Relaxed structures from a DFT study of these cases:
- the reaction Hf(CH3COO)* + Cl* + CH3COOH(g) → Hf(CH3COO)2* + HCl(g) at a top Hf atom (originally bonded to 4 O and 3 Cl) on chlorinated monoclinic HfO2(-111), with 9.2 Cl per nm²
- the reaction Hf(CH3COO)2* + 2 Cl* → Hf vacancy + HfCl2(CH3COO)2(g) at a top Hf atom (originally bonded to 4 O and 3 Cl) on chlorinated monoclinic HfO2(-111), with 9.2 Cl per nm²
- the reaction Hf* + 4 Cl* → Hf vacancy + HfCl4(g) at a top Hf atom (originally bonded to 4 O and 3 Cl) on chlorinated monoclinic HfO2(-111), with 9.2 Cl per nm²
- the reaction Hf* + 4 Cl* + 2 CH3COOH(g) → Hf vacancy + HfCl2(CH3COO)2(g) + 2 HCl(g) at a top Hf atom (originally bonded to 4 O and 3 Cl) on chlorinated monoclinic HfO2(-111), with 9.2 Cl per nm²
- a top Hf atom (originally bonded to 4 O and 3 Cl) carrying 1 CH3COO (the surface has 1 Cl fewer) on chlorinated monoclinic HfO2(-111), with 9.2 Cl per nm²
- a top Hf atom (originally bonded to 4 O and 3 Cl) carrying 2 CH3COO (the surface has 2 Cl fewer) on chlorinated monoclinic HfO2(-111), with 9.2 Cl per nm²

They can include metastable forms and reference structures, such as a clean host or a free molecule. Learned potentials proposed many of the starting structures, and made any amorphous part.

A slab (C4Cl22H6Hf36O64), relaxed in r2SCAN+rVV10 with the first 42 atoms held:
132
Lattice="11.8704 0 0 -4.9449 11.0328 0 0 0 30" pbc="T T F"
Cl 4.511 2.11 6
Cl -1.092 5.788 6.001
Cl 5.171 9.465 6
Cl -0.351 2.509 6.469
Cl 5.913 6.187 6.468
Cl 0.31 9.863 6.469
Cl 7.944 3.608 6.684
Cl 2.34 7.286 6.684
Cl -3.265 10.963 6.684
Cl 7.888 0.628 6.99
Cl 2.283 4.305 6.99
Cl -3.322 7.982 6.99
O 10.39 0.469 8.192
Hf 9.594 2.335 8.177
O 4.785 4.146 8.191
Hf 3.989 6.012 8.177
O -0.821 7.824 8.192
Hf -1.616 9.69 8.177
Hf 3.752 2.41 8.281
Hf -1.853 6.087 8.281
Hf 4.413 9.765 8.281
O 4.139 0.48 8.472
O -1.466 4.158 8.473
O 4.799 7.835 8.473
Hf 6.124 0.074 8.667
Hf 0.519 3.752 8.666
Hf 6.784 7.429 8.666
O 1.78 2.051 8.759
O 8.045 5.729 8.76
O 2.44 9.406 8.759
Hf 0.452 0.42 8.874
Hf 6.717 4.098 8.874
Hf 1.112 7.775 8.874
O 5.896 2.092 9.122
O 0.29 5.77 9.121
O 6.556 9.447 9.121
O -0.585 2.196 9.509
O 5.681 5.873 9.509
O 0.076 9.551 9.509
O 8.383 2.891 9.671
O 2.777 6.569 9.671
O -2.828 10.246 9.671
O 3.759 2.917 10.404
O -1.838 6.602 10.379
O 4.423 10.283 10.392
O 1.02 3.865 10.75
O 7.284 7.556 10.742
O 6.623 0.188 10.752
O 0.231 0.293 10.985
O 6.493 3.962 10.984
O 0.886 7.644 10.984
Hf 5.423 2.048 11.311
Hf -0.158 5.702 11.278
Hf 6.095 9.386 11.284
O -1.413 4.083 11.447
O 4.846 7.768 11.423
O 4.192 0.411 11.462
Hf -0.267 2.314 11.624
Hf 5.987 5.995 11.61
Hf 0.389 9.672 11.622
Hf 8.531 3.47 11.655
Hf 2.92 7.155 11.664
Hf -2.683 10.843 11.668
O 9.677 1.682 11.832
O 4.068 5.375 11.841
O -1.538 9.05 11.842
Hf 8.425 0.056 11.983
Hf 2.838 3.743 12.011
Hf -2.784 7.422 11.957
O 1.754 1.82 12.316
O 8.024 5.497 12.256
O 2.413 9.173 12.294
O 7.243 1.898 12.516
O 1.634 5.589 12.514
O -3.972 9.282 12.506
O 4.516 2.876 12.925
O -1.127 6.495 12.874
O 5.143 10.166 12.904
O -0.123 2.905 13.645
O 6.149 6.612 13.602
O 0.535 10.26 13.649
O 8.837 3.579 13.74
O 3.26 7.258 13.74
O -2.36 10.96 13.763
O 2.374 3.699 14.14
O -3.222 7.374 14.109
O 3.02 11.016 14.156
Hf 1.558 1.7 14.44
Hf 7.791 5.37 14.359
O 0.834 7.423 14.434
Hf 2.202 9.011 14.405
O 0.198 0.063 14.511
O 6.482 3.729 14.502
Hf 7.708 2.019 14.555
Hf 2.117 5.706 14.581
Hf -3.481 9.393 14.551
O 9.687 1.609 14.807
O -1.505 8.987 14.848
O 4.109 5.334 14.942
Hf -1.132 7.044 14.946
Hf 5.145 10.716 14.996
O 3.504 1.653 15.11
Hf -1.383 3.449 15.107
O -2.2 5.315 15.133
Hf 4.932 7.131 15.136
Hf -0.691 10.807 15.135
Hf 4.522 3.411 15.156
O 4.086 8.97 15.201
O 6.695 5.951 16.079
Cl 0.297 5.162 16.211
Cl 5.983 1.435 16.307
O 2.602 6.963 16.308
Cl 6.695 8.775 16.254
Cl 0.198 2.144 16.597
Cl 0.981 9.491 16.613
Cl 8.618 3.218 16.835
Cl -2.632 10.675 16.811
O 5.697 4.195 17.005
C 6.432 5.166 17.13
Cl 3.017 3.715 17.176
O 4.544 6.976 17.298
Cl -1.801 7.355 17.304
Cl 4.478 10.985 17.326
C 3.292 6.93 17.393
H 8.089 5.826 18.269
C 7.039 5.571 18.418
H 1.562 6.676 18.605
H 6.531 6.479 18.75
C 2.613 6.93 18.707
H 2.704 7.939 19.122
H 6.918 4.783 19.155
H 3.122 6.241 19.379

A slab (C4Cl22H6Hf36O64), relaxed in r2SCAN+rVV10 with the first 42 atoms held:
132
Lattice="11.8704 0 0 -4.9449 11.0328 0 0 0 30" pbc="T T F"
Cl 4.511 2.11 6
Cl -1.092 5.788 6.001
Cl 5.171 9.465 6
Cl -0.351 2.509 6.469
Cl 5.913 6.187 6.468
Cl 0.31 9.863 6.469
Cl 7.944 3.608 6.684
Cl 2.34 7.286 6.684
Cl -3.265 10.963 6.684
Cl 7.888 0.628 6.99
Cl 2.283 4.305 6.99
Cl -3.322 7.982 6.99
O 10.39 0.469 8.192
Hf 9.594 2.335 8.177
O 4.785 4.146 8.191
Hf 3.989 6.012 8.177
O -0.821 7.824 8.192
Hf -1.616 9.69 8.177
Hf 3.752 2.41 8.281
Hf -1.853 6.087 8.281
Hf 4.413 9.765 8.281
O 4.139 0.48 8.472
O -1.466 4.158 8.473
O 4.799 7.835 8.473
Hf 6.124 0.074 8.667
Hf 0.519 3.752 8.666
Hf 6.784 7.429 8.666
O 1.78 2.051 8.759
O 8.045 5.729 8.76
O 2.44 9.406 8.759
Hf 0.452 0.42 8.874
Hf 6.717 4.098 8.874
Hf 1.112 7.775 8.874
O 5.896 2.092 9.122
O 0.29 5.77 9.121
O 6.556 9.447 9.121
O -0.585 2.196 9.509
O 5.681 5.873 9.509
O 0.076 9.551 9.509
O 8.383 2.891 9.671
O 2.777 6.569 9.671
O -2.828 10.246 9.671
O 3.764 2.919 10.388
O -1.838 6.609 10.375
O 4.421 10.286 10.378
O 1.023 3.863 10.746
O 7.282 7.539 10.736
O 6.617 0.199 10.754
O 0.229 0.293 10.985
O 6.493 3.967 10.987
O 0.883 7.65 10.987
Hf 5.441 2.036 11.283
Hf -0.161 5.715 11.283
Hf 6.102 9.378 11.262
O -1.41 4.086 11.438
O 4.855 7.762 11.431
O 4.191 0.41 11.475
Hf -0.273 2.315 11.618
Hf 5.99 5.998 11.638
Hf 8.535 3.481 11.656
Hf 2.923 7.17 11.659
Hf 0.383 9.679 11.661
Hf -2.681 10.83 11.677
O 9.676 1.687 11.838
O 4.069 5.369 11.845
O -1.542 9.049 11.875
Hf 8.424 0.058 11.963
Hf 2.828 3.746 11.97
Hf -2.777 7.411 11.954
O 1.765 1.815 12.286
O 8.031 5.5 12.267
O 2.417 9.188 12.265
O 7.242 1.917 12.509
O 1.635 5.594 12.491
O -3.989 9.263 12.466
O 4.505 2.847 12.891
O -1.118 6.512 12.873
O 5.146 10.157 12.876
O -0.128 2.894 13.643
O 6.151 6.583 13.663
O 3.259 7.273 13.729
O 0.507 10.202 13.705
O 8.872 3.586 13.75
O -2.39 10.919 13.813
O 7.987 0.002 14.125
O 2.399 3.699 14.125
O -3.191 7.371 14.12
Hf 1.544 1.691 14.386
Hf 7.829 5.366 14.381
O 0.812 7.429 14.449
Hf 2.183 9.025 14.394
O 0.178 0.059 14.514
Hf 7.739 2.034 14.541
O 6.48 3.763 14.508
Hf 2.125 5.727 14.538
Hf -3.542 9.369 14.524
O 9.71 1.603 14.856
O 4.108 5.327 14.94
Hf 5.132 10.694 14.942
Hf 4.492 3.376 14.988
Hf -1.13 7.084 15.004
O -2.129 5.317 15.13
O -1.609 9.034 15.11
O 3.429 1.634 15.155
Hf -1.35 3.439 15.157
Hf 4.916 7.151 15.213
O 4.058 8.98 15.216
Hf -0.697 10.81 15.323
O 6.503 8.698 15.767
Cl 6.041 1.525 16.244
Cl 0.396 5.08 16.213
O 2.594 6.902 16.28
Cl 0.43 2.128 16.6
Cl 6.839 5.926 16.569
Cl 1.243 9.543 16.609
O -3.697 9.742 16.657
Cl 8.674 3.212 16.87
C 7.171 9.055 16.884
Cl 3.842 3.717 17.329
Cl 4.869 10.92 17.348
C 3.209 6.938 17.411
O 4.446 7.121 17.378
Cl -1.574 7.244 17.405
Cl -1.352 10.999 17.617
C 6.867 8.627 18.258
H 5.865 8.248 18.389
H 7.604 7.853 18.497
H 1.491 7.305 18.591
C 2.445 6.781 18.666
H 2.233 5.714 18.784
H 7.069 9.481 18.902
H 3.028 7.124 19.516

A slab (C4Cl22H6Hf36O64), relaxed in r2SCAN+rVV10 with the first 42 atoms held:
132
Lattice="11.8704 0 0 -4.9449 11.0328 0 0 0 30" pbc="T T F"
Cl 4.511 2.11 6
Cl -1.092 5.788 6.001
Cl 5.171 9.465 6
Cl -0.351 2.509 6.469
Cl 5.913 6.187 6.468
Cl 0.31 9.863 6.469
Cl 7.944 3.608 6.684
Cl 2.34 7.286 6.684
Cl -3.265 10.963 6.684
Cl 7.888 0.628 6.99
Cl 2.283 4.305 6.99
Cl -3.322 7.982 6.99
O 10.39 0.469 8.192
Hf 9.594 2.335 8.177
O 4.785 4.146 8.191
Hf 3.989 6.012 8.177
O -0.821 7.824 8.192
Hf -1.616 9.69 8.177
Hf 3.752 2.41 8.281
Hf -1.853 6.087 8.281
Hf 4.413 9.765 8.281
O 4.139 0.48 8.472
O -1.466 4.158 8.473
O 4.799 7.835 8.473
Hf 6.124 0.074 8.667
Hf 0.519 3.752 8.666
Hf 6.784 7.429 8.666
O 1.78 2.051 8.759
O 8.045 5.729 8.76
O 2.44 9.406 8.759
Hf 0.452 0.42 8.874
Hf 6.717 4.098 8.874
Hf 1.112 7.775 8.874
O 5.896 2.092 9.122
O 0.29 5.77 9.121
O 6.556 9.447 9.121
O -0.585 2.196 9.509
O 5.681 5.873 9.509
O 0.076 9.551 9.509
O 8.383 2.891 9.671
O 2.777 6.569 9.671
O -2.828 10.246 9.671
O 3.767 2.923 10.392
O -1.843 6.598 10.374
O 4.418 10.274 10.396
O 1.017 3.87 10.742
O 7.283 7.546 10.744
O 6.622 0.192 10.75
O 0.227 0.291 10.985
O 6.488 3.958 10.99
O 0.888 7.65 10.977
Hf 5.451 2.032 11.299
Hf -0.166 5.707 11.268
Hf 6.085 9.392 11.284
O 4.86 7.761 11.441
O 4.191 0.412 11.456
O -1.421 4.085 11.462
Hf -0.277 2.319 11.61
Hf 5.995 5.992 11.632
Hf 0.383 9.667 11.627
Hf 8.514 3.455 11.689
Hf 2.926 7.173 11.661
Hf -2.682 10.837 11.659
O 9.677 1.683 11.826
O -1.545 9.049 11.831
O 4.073 5.372 11.857
Hf 8.411 0.079 11.988
Hf 2.823 3.747 11.969
Hf -2.789 7.413 11.959
O 1.755 1.826 12.285
O 8.028 5.483 12.274
O 2.405 9.178 12.297
O 7.23 1.902 12.55
O 1.644 5.608 12.488
O -3.982 9.266 12.5
O 4.493 2.843 12.9
O -1.103 6.53 12.852
O 5.152 10.181 12.916
O -0.101 2.931 13.623
O 6.152 6.555 13.66
O 3.302 7.3 13.736
O 0.522 10.273 13.652
O -2.394 10.941 13.746
O 8.81 3.553 13.779
O 2.396 3.726 14.123
O -3.226 7.346 14.1
O 3.024 11.021 14.089
Hf 1.511 1.681 14.391
Hf 7.816 5.336 14.397
O 0.859 7.455 14.392
Hf 2.228 9.041 14.42
O 0.198 0.054 14.519
Hf 2.149 5.75 14.532
Hf -3.534 9.352 14.538
O 6.461 3.712 14.569
Hf 7.738 1.977 14.71
O 9.757 1.636 14.776
O -1.544 8.982 14.823
Hf -1.088 7.067 14.921
Hf 4.461 3.38 14.98
O -2.108 5.327 15.042
O 4.111 5.35 14.977
Hf 5.134 10.737 14.993
O 3.383 1.647 15.141
Hf -1.348 3.466 15.103
Hf -0.741 10.81 15.108
Hf 4.955 7.145 15.199
O 4.127 8.99 15.25
O 6.723 8.658 15.8
Cl 0.407 5.153 16.2
Cl 5.804 1.554 16.296
O 2.624 7.028 16.261
Cl 0.301 2.192 16.601
Cl 6.783 5.904 16.582
Cl 0.874 9.504 16.585
Cl 8.655 3.375 16.829
Cl -2.669 10.565 16.82
Cl 8.468 0.304 16.917
C 6.6 9.277 17.003
O 6.059 10.376 16.99
Cl 3.652 3.754 17.314
Cl -1.674 7.281 17.307
C 3.229 7.091 17.4
O 4.469 7.259 17.387
H 8.011 8.097 18.069
C 7.081 8.636 18.239
H 1.423 7.277 18.505
H 6.325 7.917 18.561
C 2.453 6.96 18.652
H 2.456 5.896 18.912
H 7.195 9.406 18.997
H 2.933 7.512 19.457

A slab (C4Cl22H6Hf36O64), relaxed in r2SCAN+rVV10 with the first 42 atoms held:
132
Lattice="11.8704 0 0 -4.9449 11.0328 0 0 0 30" pbc="T T F"
Cl 4.511 2.11 6
Cl -1.092 5.788 6.001
Cl 5.171 9.465 6
Cl -0.351 2.509 6.469
Cl 5.913 6.187 6.468
Cl 0.31 9.863 6.469
Cl 7.944 3.608 6.684
Cl 2.34 7.286 6.684
Cl -3.265 10.963 6.684
Cl 7.888 0.628 6.99
Cl 2.283 4.305 6.99
Cl -3.322 7.982 6.99
O 10.39 0.469 8.192
Hf 9.594 2.335 8.177
O 4.785 4.146 8.191
Hf 3.989 6.012 8.177
O -0.821 7.824 8.192
Hf -1.616 9.69 8.177
Hf 3.752 2.41 8.281
Hf -1.853 6.087 8.281
Hf 4.413 9.765 8.281
O 4.139 0.48 8.472
O -1.466 4.158 8.473
O 4.799 7.835 8.473
Hf 6.124 0.074 8.667
Hf 0.519 3.752 8.666
Hf 6.784 7.429 8.666
O 1.78 2.051 8.759
O 8.045 5.729 8.76
O 2.44 9.406 8.759
Hf 0.452 0.42 8.874
Hf 6.717 4.098 8.874
Hf 1.112 7.775 8.874
O 5.896 2.092 9.122
O 0.29 5.77 9.121
O 6.556 9.447 9.121
O -0.585 2.196 9.509
O 5.681 5.873 9.509
O 0.076 9.551 9.509
O 8.383 2.891 9.671
O 2.777 6.569 9.671
O -2.828 10.246 9.671
O 3.766 2.923 10.392
O -1.843 6.598 10.374
O 4.417 10.274 10.396
O 1.017 3.87 10.742
O 7.283 7.546 10.744
O 6.622 0.192 10.75
O 0.227 0.291 10.985
O 6.488 3.958 10.99
O 0.888 7.65 10.977
Hf 5.451 2.032 11.299
Hf -0.167 5.707 11.268
Hf 6.085 9.392 11.284
O 4.86 7.761 11.442
O 4.191 0.412 11.456
O -1.421 4.085 11.462
Hf -0.277 2.32 11.61
Hf 5.995 5.992 11.632
Hf 0.383 9.667 11.628
Hf 8.513 3.455 11.689
Hf 2.926 7.173 11.661
Hf -2.682 10.837 11.659
O 9.677 1.683 11.827
O -1.545 9.049 11.831
O 4.073 5.372 11.857
Hf 8.41 0.08 11.988
Hf 2.823 3.747 11.969
Hf -2.789 7.413 11.96
O 1.755 1.826 12.285
O 8.028 5.483 12.275
O 2.405 9.178 12.298
O 7.23 1.902 12.549
O 1.644 5.609 12.488
O -3.982 9.266 12.5
O 4.493 2.844 12.9
O -1.103 6.53 12.852
O 5.152 10.18 12.916
O -0.101 2.931 13.623
O 6.152 6.554 13.66
O 3.302 7.3 13.737
O 0.522 10.272 13.652
O -2.394 10.941 13.746
O 8.81 3.552 13.78
O 2.396 3.726 14.123
O -3.226 7.347 14.1
O 3.024 11.021 14.089
Hf 1.511 1.681 14.39
Hf 7.816 5.336 14.396
O 0.859 7.455 14.393
Hf 2.229 9.041 14.42
O 0.198 0.054 14.519
Hf 2.149 5.75 14.532
Hf -3.534 9.352 14.538
O 6.461 3.711 14.57
Hf 7.739 1.976 14.712
O 9.758 1.636 14.777
O -1.544 8.982 14.823
Hf -1.089 7.067 14.921
Hf 4.461 3.38 14.98
O -2.108 5.327 15.04
O 4.111 5.35 14.979
Hf 5.134 10.737 14.992
O 3.383 1.647 15.14
Hf -1.347 3.466 15.103
Hf -0.741 10.81 15.107
Hf 4.955 7.146 15.2
O 4.127 8.99 15.251
O 6.723 8.659 15.801
Cl 0.406 5.154 16.2
Cl 5.802 1.555 16.298
O 2.624 7.026 16.262
Cl 0.301 2.193 16.601
Cl 6.784 5.905 16.582
Cl 0.874 9.504 16.585
Cl 8.656 3.376 16.829
Cl -2.669 10.566 16.819
Cl 8.466 0.307 16.915
C 6.599 9.278 17.003
O 6.057 10.377 16.99
Cl 3.65 3.753 17.313
Cl -1.677 7.281 17.306
C 3.231 7.082 17.401
O 4.47 7.253 17.388
H 8.018 8.112 18.071
C 7.08 8.637 18.24
H 1.468 7.39 18.54
H 6.332 7.906 18.553
C 2.453 6.938 18.65
H 2.316 5.864 18.814
H 7.179 9.405 19.002
H 2.997 7.355 19.493

A slab (C4Cl22H6Hf36O64), relaxed in r2SCAN+rVV10 with the first 42 atoms held:
132
Lattice="11.8704 0 0 -4.9449 11.0328 0 0 0 30" pbc="T T F"
Cl 4.511 2.11 6
Cl -1.092 5.788 6.001
Cl 5.171 9.465 6
Cl -0.351 2.509 6.469
Cl 5.913 6.187 6.468
Cl 0.31 9.863 6.469
Cl 7.944 3.608 6.684
Cl 2.34 7.286 6.684
Cl -3.265 10.963 6.684
Cl 7.888 0.628 6.99
Cl 2.283 4.305 6.99
Cl -3.322 7.982 6.99
O 10.39 0.469 8.192
Hf 9.594 2.335 8.177
O 4.785 4.146 8.191
Hf 3.989 6.012 8.177
O -0.821 7.824 8.192
Hf -1.616 9.69 8.177
Hf 3.752 2.41 8.281
Hf -1.853 6.087 8.281
Hf 4.413 9.765 8.281
O 4.139 0.48 8.472
O -1.466 4.158 8.473
O 4.799 7.835 8.473
Hf 6.124 0.074 8.667
Hf 0.519 3.752 8.666
Hf 6.784 7.429 8.666
O 1.78 2.051 8.759
O 8.045 5.729 8.76
O 2.44 9.406 8.759
Hf 0.452 0.42 8.874
Hf 6.717 4.098 8.874
Hf 1.112 7.775 8.874
O 5.896 2.092 9.122
O 0.29 5.77 9.121
O 6.556 9.447 9.121
O -0.585 2.196 9.509
O 5.681 5.873 9.509
O 0.076 9.551 9.509
O 8.383 2.891 9.671
O 2.777 6.569 9.671
O -2.828 10.246 9.671
O 3.763 2.936 10.358
O -1.874 6.604 10.397
O 4.446 10.288 10.412
O 6.64 0.184 10.741
O 0.994 3.854 10.727
O 7.279 7.557 10.753
O 0.233 0.278 10.996
O 6.498 3.976 10.973
O 0.889 7.656 10.998
Hf 5.465 2.007 11.218
Hf -0.176 5.713 11.29
Hf 6.102 9.368 11.294
O 4.83 7.761 11.394
O 4.215 0.406 11.454
O -1.42 4.09 11.496
Hf -0.277 2.294 11.611
Hf 5.979 5.981 11.561
Hf 0.397 9.653 11.646
Hf 8.514 3.497 11.712
Hf 2.903 7.154 11.744
Hf -2.667 10.834 11.668
O -1.544 9.057 11.829
O 9.663 1.695 11.862
Hf 2.767 3.785 11.927
O 4.078 5.358 11.876
Hf 8.41 0.076 11.98
Hf -2.786 7.423 12.007
O 1.781 1.832 12.284
O 2.465 9.181 12.305
O 7.938 5.535 12.387
O 7.232 1.942 12.484
O 1.587 5.58 12.465
O -3.94 9.288 12.559
O 4.473 2.816 12.779
O -1.13 6.564 12.881
O 5.181 10.171 12.937
O -0.147 2.738 13.611
O 0.538 10.109 13.643
O 8.862 3.616 13.815
O 3.043 7.206 13.822
O -2.293 11.019 13.784
Cl 5.84 6.877 13.918
O 8.05 0.01 14.118
O 2.518 3.761 14.069
O -3.183 7.35 14.219
Hf 1.534 1.711 14.407
Hf 2.223 9.008 14.443
O 6.461 3.871 14.491
O 0.253 0.101 14.619
Hf 7.647 2.02 14.628
Hf 7.808 5.387 14.582
Hf -3.36 9.404 14.616
Hf 4.566 3.139 14.708
Hf 1.915 5.71 14.703
O 0.025 5.098 14.794
O 0.861 7.535 14.889
O -1.427 8.977 14.908
Hf 5.156 10.738 14.918
O 5.728 1.452 15.003
Hf -1.111 6.936 15.018
O 9.714 1.622 15.07
Hf -1.298 3.557 15.065
Hf -0.622 10.918 15.153
O 3.316 1.727 15.424
O -2.318 5.267 15.535
O 3.949 9.124 15.613
Cl 4.09 5.05 16.157
Cl 6.775 8.812 16.284
O 6.991 5.912 16.489
Cl 0.449 2.608 16.617
Cl 1.142 10.02 16.691
Cl 7.959 2.881 16.936
O 1.465 5.716 16.876
Cl -2.533 10.563 16.891
O 2.769 7.42 17.279
Cl -1.309 7.271 17.437
Hf 4.451 8.51 17.5
Cl 4.959 10.985 17.574
C 6.672 6.185 17.661
C 1.911 6.54 17.69
O 5.628 6.896 17.931
H 8.483 5.467 18.501
C 7.466 5.688 18.815
C 1.506 6.521 19.115
H 6.998 4.767 19.173
H 0.721 5.788 19.266
H 1.167 7.515 19.406
H 7.445 6.416 19.623
H 2.381 6.292 19.727
Cl 3.896 8.87 19.775

A slab (C4Cl22H6Hf36O64), relaxed in r2SCAN+rVV10 with the first 42 atoms held:
132
Lattice="11.8704 0 0 -4.9449 11.0328 0 0 0 30" pbc="T T F"
Cl 4.511 2.11 6
Cl -1.092 5.788 6.001
Cl 5.171 9.465 6
Cl -0.351 2.509 6.469
Cl 5.913 6.187 6.468
Cl 0.31 9.863 6.469
Cl 7.944 3.608 6.684
Cl 2.34 7.286 6.684
Cl -3.265 10.963 6.684
Cl 7.888 0.628 6.99
Cl 2.283 4.305 6.99
Cl -3.322 7.982 6.99
O 10.39 0.469 8.192
Hf 9.594 2.335 8.177
O 4.785 4.146 8.191
Hf 3.989 6.012 8.177
O -0.821 7.824 8.192
Hf -1.616 9.69 8.177
Hf 3.752 2.41 8.281
Hf -1.853 6.087 8.281
Hf 4.413 9.765 8.281
O 4.139 0.48 8.472
O -1.466 4.158 8.473
O 4.799 7.835 8.473
Hf 6.124 0.074 8.667
Hf 0.519 3.752 8.666
Hf 6.784 7.429 8.666
O 1.78 2.051 8.759
O 8.045 5.729 8.76
O 2.44 9.406 8.759
Hf 0.452 0.42 8.874
Hf 6.717 4.098 8.874
Hf 1.112 7.775 8.874
O 5.896 2.092 9.122
O 0.29 5.77 9.121
O 6.556 9.447 9.121
O -0.585 2.196 9.509
O 5.681 5.873 9.509
O 0.076 9.551 9.509
O 8.383 2.891 9.671
O 2.777 6.569 9.671
O -2.828 10.246 9.671
O 3.763 2.936 10.358
O -1.874 6.604 10.397
O 4.446 10.287 10.411
O 6.64 0.185 10.741
O 0.994 3.854 10.727
O 7.279 7.557 10.753
O 0.233 0.278 10.995
O 6.498 3.976 10.972
O 0.889 7.655 10.997
Hf 5.465 2.007 11.218
Hf -0.177 5.713 11.29
Hf 6.102 9.367 11.293
O 4.83 7.76 11.394
O 4.215 0.406 11.453
O -1.421 4.09 11.495
Hf -0.277 2.294 11.612
Hf 5.978 5.981 11.561
Hf 0.397 9.654 11.646
Hf 8.514 3.498 11.712
Hf 2.903 7.154 11.744
Hf -2.667 10.834 11.669
O -1.544 9.057 11.829
O 9.662 1.694 11.86
Hf 2.766 3.785 11.927
O 4.078 5.358 11.875
Hf 8.41 0.076 11.98
Hf -2.787 7.423 12.007
O 1.78 1.832 12.284
O 2.464 9.181 12.304
O 7.937 5.535 12.388
O 7.233 1.943 12.484
O 1.587 5.58 12.464
O -3.94 9.288 12.559
O 4.474 2.816 12.78
O -1.13 6.565 12.881
O 5.18 10.17 12.936
O -0.148 2.738 13.612
O 0.538 10.11 13.643
O 8.862 3.618 13.815
O 3.043 7.206 13.821
O -2.293 11.02 13.784
Cl 5.84 6.876 13.919
O 8.048 0.009 14.117
O 2.518 3.76 14.069
O -3.183 7.351 14.218
Hf 1.533 1.712 14.407
Hf 2.223 9.007 14.443
O 6.462 3.869 14.493
O 0.253 0.1 14.617
Hf 7.648 2.019 14.625
Hf 7.807 5.388 14.585
Hf -3.36 9.404 14.616
Hf 4.567 3.139 14.709
Hf 1.914 5.709 14.702
O 0.024 5.097 14.794
O 0.861 7.534 14.887
O -1.427 8.978 14.909
Hf 5.157 10.736 14.916
O 5.73 1.453 15.009
Hf -1.112 6.936 15.017
O 9.716 1.619 15.06
Hf -1.301 3.557 15.068
Hf -0.622 10.919 15.153
O 3.316 1.728 15.424
O -2.318 5.271 15.534
O 3.948 9.123 15.612
Cl 4.092 5.051 16.155
Cl 6.774 8.811 16.284
O 6.991 5.911 16.493
Cl 0.447 2.606 16.618
Cl 1.143 10.019 16.691
Cl 7.99 2.891 16.928
O 1.469 5.711 16.875
Cl -2.533 10.566 16.891
O 2.767 7.419 17.279
Cl -1.302 7.271 17.438
Hf 4.448 8.511 17.5
Cl 4.958 10.987 17.571
C 6.665 6.182 17.664
C 1.914 6.535 17.69
O 5.623 6.896 17.929
H 8.499 5.582 18.533
C 7.453 5.676 18.818
H 7.079 4.679 19.067
C 1.513 6.51 19.116
H 0.731 5.773 19.267
H 1.172 7.501 19.413
H 2.391 6.281 19.725
H 7.325 6.324 19.681
Cl 3.889 8.876 19.773
